Task: estimate the r²SCAN+rVV10 result for a vacuum-separated ZrO2 (110) slab containing 8 cation layers and constructed from the monoclinic structure (space group P21/c) (with 2 adsorbed H2O per face in a 39 Å² surface unit cell) (remark: not checked against measurements).
Answer: tensile (+) or compressive (−) surface stress along the cell's 5.29 Å axis -0.51 N/m, tension-positive surface stress at right angles to the cell's 5.29 Å side 0.69 N/m and magnitude of the surface stress fxy (x along the 5.29 Å cell edge) 0.03 N/m